DFT results

Compound  System  Method  Remark  net Bader charge of the aluminum atom under attack [e]  Leaving O Bader charge [e]  Partial charge (Bader) on the attacking H of the molecule [e]  Bader charge of the transferred hydrogen [e]
amorphous-phase LaAlO3  reaction Al-O + H2 → Al-H + H-O of one molecule with one Al-O bond, at the transition state, for one typical 1.81 Å Al–O bond, with the attacked Al bonded to 5 O and the leaving O to 2 Al and 1 La at 114° and 125° to the bond  r2SCAN+rVV10  a learned potential made the glass; other bonds change too; the attacked bond doesn't fully break  2.50  -1.51  -0.56  0.50